{"compound": "a-SiO2 with a surface OH coverage of 4.1 per nm²", "system": "reaction O-H* + SiH(NMe2)3 → O-SiH(NMe2)2* + HNMe2 (SiH(NMe2)3 = tris(dimethylamino)silane) at a full inhibitor layer of (dimethylamino)trimethylsilane (bound by SiMe3(NMe2) + H* → SiC3H9* + C2H7N; 2.8 per nm²), 1.45 nm² periodic slab model", "method": "r2SCAN+rVV10", "remark": "not checked against measurements; one patch of a glass that a learned potential made; the slab has a lower form", "reaction energy (from the separated reactants to the separated products) [eV]": 0.31}
{"compound": "bare Mo(110) slab", "system": "reaction [CH3S]* + Mo(CO)6 → [CH3S]Mo(CO)5* + CO at a full inhibitor layer of methanethiol (bound by MeSH → CH3S* + ½ H2; 7.8 per nm²), less one molecule per cell,, 1.54 nm² periodic slab model", "method": "optB88-vdW//r2SCAN+rVV10", "remark": "not checked against measurements", "reaction energy (from the separated reactants to the adsorbed products) [eV]": 0.15}